Simulation summary

double perovskite Sr₂CaIrO₆ / r2SCAN shifted to the HSE06 gap / calculated onset above band gap: 0.41 eV / onset of direct absorption at 10 per μm: 2.37 eV / direct absorption at 589 nm: 0.48 per μm / efficiency of an ideal solar cell 0.5 μm thick by direct absorption: 16.0 %
Ag₅VS₄Br₂ in Amm2 / r2SCAN shifted to the HSE06 gap / calculated onset above band gap: 0.01 eV / onset of direct absorption at 10 per μm: 1.94 eV / direct absorption at 589 nm: 24 per μm / efficiency of an ideal solar cell 0.5 μm thick by direct absorption: 32.9 %
Hg₂Sn₃S₈ in C2/m / r2SCAN+rVV10 shifted to the HSE06 gap / calculated onset above band gap: 0.36 eV / onset of direct absorption at 10 per μm: 2.92 eV / direct absorption at 589 nm: 2.3 per μm / efficiency of an ideal solar cell 0.5 μm thick by direct absorption: 21.2 %
Ca2MnN3 in Cmce / r2SCAN shifted to the HSE06 gap / calculated onset above band gap: 0.04 eV / onset of direct absorption at 10 per μm: 2.19 eV / direct absorption at 589 nm: 8.6 per μm / efficiency of an ideal solar cell 0.5 μm thick by direct absorption: 25.4 %
LiMo₃O₈ in C2/m / r2SCAN+U shifted to the HSE06 gap / calculated onset above band gap: 0.35 eV / onset of direct absorption at 10 per μm: 2.71 eV / direct absorption at 589 nm: 0.00 per μm / efficiency of an ideal solar cell 0.5 μm thick by direct absorption: 9.4 %
Cs3NaAg2P2 in Pm / r2SCAN+rVV10 shifted to the HSE06 gap / calculated onset above band gap: 0.18 eV / onset of direct absorption at 10 per μm: 2.13 eV / direct absorption at 589 nm: 8.6 per μm / efficiency of an ideal solar cell 0.5 μm thick by direct absorption: 26.1 %
Tl₄Ce₃ScS₈ in R3̄m / r2SCAN+rVV10 shifted to the HSE06 gap / calculated onset above band gap: 0.05 eV / onset of direct absorption at 10 per μm: 4.25 eV / direct absorption at 589 nm: 1.1 per μm / efficiency of an ideal solar cell 0.5 μm thick by direct absorption: 17.7 %
ThPoO in P4/nmm / r2SCAN+rVV10 shifted to the HSE06 gap / calculated onset above band gap: 0.20 eV / onset of direct absorption at 10 per μm: 2.32 eV / direct absorption at 589 nm: 8.3 per μm / efficiency of an ideal solar cell 0.5 μm thick by direct absorption: 26.9 %
Sr₅As₂P₆ in C2/m / r2SCAN+rVV10 shifted to the HSE06 gap / calculated onset above band gap: 0.40 eV / onset of direct absorption at 10 per μm: 2.30 eV / direct absorption at 589 nm: 1.0 per μm / efficiency of an ideal solar cell 0.5 μm thick by direct absorption: 17.2 %
TlNiPdF₅ in Imma / r2SCAN+U shifted to the HSE06 gap / calculated onset above band gap: 0.29 eV / onset of direct absorption at 10 per μm: 5.19 eV / direct absorption at 589 nm: 0.00 per μm / efficiency of an ideal solar cell 0.5 μm thick by direct absorption: 5.4 %
Zn₂FeV₃O₈ in R3̄m / r2SCAN+U shifted to the HSE06 gap / calculated onset above band gap: 0.16 eV / onset of direct absorption at 10 per μm: 2.35 eV / direct absorption at 589 nm: 0.00 per μm / efficiency of an ideal solar cell 0.5 μm thick by direct absorption: 14.5 %
K₄Y₃US₈ in R3̄m / r2SCAN+rVV10 shifted to the HSE06 gap / calculated onset above band gap: 0.02 eV / onset of direct absorption at 10 per μm: 4.27 eV / direct absorption at 589 nm: 4.0 per μm / efficiency of an ideal solar cell 0.5 μm thick by direct absorption: 29.9 %
CsYP2Se4S3 in C2 / r2SCAN+rVV10 shifted to the HSE06 gap / calculated onset above band gap: 0.25 eV / onset of direct absorption at 10 per μm: 3.35 eV / direct absorption at 589 nm: 0.00 per μm / efficiency of an ideal solar cell 0.5 μm thick by direct absorption: 9.4 %
Li₄NiSbO₆ in C2 / r2SCAN+U shifted to the HSE06 gap / calculated onset above band gap: 0.11 eV / onset of direct absorption at 10 per μm: 2.52 eV / direct absorption at 589 nm: 0.00 per μm / efficiency of an ideal solar cell 0.5 μm thick by direct absorption: 6.6 %
RbCdAs in P6₃/mmc / r2SCAN+rVV10 shifted to the HSE06 gap / calculated onset above band gap: 0.01 eV / onset of direct absorption at 10 per μm: 1.20 eV / direct absorption at 589 nm: 12 per μm / efficiency of an ideal solar cell 0.5 μm thick by direct absorption: 13.9 %
Li₂CaNpSe₄ in P2/m / r2SCAN shifted to the HSE06 gap / calculated onset above band gap: 0.29 eV / onset of direct absorption at 10 per μm: 2.70 eV / direct absorption at 589 nm: 0.00 per μm / efficiency of an ideal solar cell 0.5 μm thick by direct absorption: 15.3 %
Cs₂HgPu₃O₁₂ in C2/m / r2SCAN shifted to the HSE06 gap / calculated onset above band gap: 0.23 eV / onset of direct absorption at 10 per μm: 3.41 eV / direct absorption at 589 nm: 0.00 per μm / efficiency of an ideal solar cell 0.5 μm thick by direct absorption: 9.1 %
NiCo₂O₆ in C2/m / r2SCAN+U+rVV10 shifted to the HSE06 gap / calculated onset above band gap: 0.11 eV / onset of direct absorption at 10 per μm: 2.76 eV / direct absorption at 589 nm: 0.00 per μm / efficiency of an ideal solar cell 0.5 μm thick by direct absorption: 13.9 %
K₂SeCl₂F₄ in I4/mmm / r2SCAN shifted to the HSE06 gap / calculated onset above band gap: 0.14 eV / onset of direct absorption at 10 per μm: 3.74 eV / direct absorption at 589 nm: 0.00 per μm / efficiency of an ideal solar cell 0.5 μm thick by direct absorption: 0.4 %
AgPd(SO₄)₂ in P1̄ / r2SCAN shifted to the HSE06 gap / calculated onset above band gap: 0.15 eV / onset of direct absorption at 10 per μm: 2.73 eV / direct absorption at 589 nm: 0.00 per μm / efficiency of an ideal solar cell 0.5 μm thick by direct absorption: 13.6 %
AmIF in P4/nmm / r2SCAN+rVV10 shifted to the HSE06 gap / calculated onset above band gap: 0.16 eV / onset of direct absorption at 10 per μm: 3.12 eV / direct absorption at 589 nm: 0.00 per μm / efficiency of an ideal solar cell 0.5 μm thick by direct absorption: 6.3 %
MnPO4 in C2/c / r2SCAN+U shifted to the HSE06 gap / calculated onset above band gap: 0.02 eV / onset of direct absorption at 10 per μm: 3.41 eV / direct absorption at 589 nm: 0.00 per μm / efficiency of an ideal solar cell 0.5 μm thick by direct absorption: 7.5 %
P2TeS6 in R3 / r2SCAN+rVV10 shifted to the HSE06 gap / calculated onset above band gap: 0.41 eV / onset of direct absorption at 10 per μm: 2.40 eV / direct absorption at 589 nm: 0.00 per μm / efficiency of an ideal solar cell 0.5 μm thick by direct absorption: 11.6 %
Cs₂Hg(CO₃)₂ in C2/m / r2SCAN shifted to the HSE06 gap / calculated onset above band gap: 0.71 eV / onset of direct absorption at 10 per μm: 5.36 eV / direct absorption at 589 nm: 0.00 per μm / efficiency of an ideal solar cell 0.5 μm thick by direct absorption: 2.8 %
K₄Ta₂S₁₁ in P1̄ / r2SCAN+rVV10 shifted to the HSE06 gap / calculated onset above band gap: 0.10 eV / onset of direct absorption at 10 per μm: 3.18 eV / direct absorption at 589 nm: 0.00 per μm / efficiency of an ideal solar cell 0.5 μm thick by direct absorption: 8.4 %
Ni₂Fe₃P₆TeO₂₄ in R3 / r2SCAN+U shifted to the HSE06 gap / calculated onset above band gap: 1.34 eV / onset of direct absorption at 10 per μm: 3.18 eV / direct absorption at 589 nm: 0.00 per μm / efficiency of an ideal solar cell 0.5 μm thick by direct absorption: 4.0 %
Bi₃OsO₇ in P2₁ / r2SCAN shifted to the HSE06 gap / calculated onset above band gap: 0.34 eV / onset of direct absorption at 10 per μm: 2.11 eV / direct absorption at 589 nm: 9.9 per μm / efficiency of an ideal solar cell 0.5 μm thick by direct absorption: 19.4 %
MgInVO4 in P4122 / r2SCAN+U shifted to the HSE06 gap / calculated onset above band gap: 0.46 eV / onset of direct absorption at 10 per μm: 4.53 eV / direct absorption at 589 nm: 0.00 per μm / efficiency of an ideal solar cell 0.5 μm thick by direct absorption: 6.0 %
AuSeO₄ in P1̄ / r2SCAN+rVV10 shifted to the HSE06 gap / calculated onset above band gap: 0.04 eV / onset of direct absorption at 10 per μm: 1.12 eV / direct absorption at 589 nm: 2.4 per μm / efficiency of an ideal solar cell 0.5 μm thick by direct absorption: 30.6 %
KTlAg₂Br₆ in R3 / r2SCAN+rVV10 shifted to the HSE06 gap / calculated onset above band gap: 0.16 eV / onset of direct absorption at 10 per μm: 1.82 eV / direct absorption at 589 nm: 5.4 per μm / efficiency of an ideal solar cell 0.5 μm thick by direct absorption: 28.6 %
C₄H₄Mo₂N₂O₆ in Pbca / r2SCAN+rVV10 shifted to the HSE06 gap / calculated onset above band gap: 0.89 eV / onset of direct absorption at 10 per μm: 3.79 eV / direct absorption at 589 nm: 0.00 per μm / efficiency of an ideal solar cell 0.5 μm thick by direct absorption: 3.5 %
NaAgBr4 in P21/c / r2SCAN+rVV10 shifted to the HSE06 gap / calculated onset above band gap: 0.22 eV / onset of direct absorption at 10 per μm: 1.66 eV / direct absorption at 589 nm: 57 per μm / efficiency of an ideal solar cell 0.5 μm thick by direct absorption: 27.3 %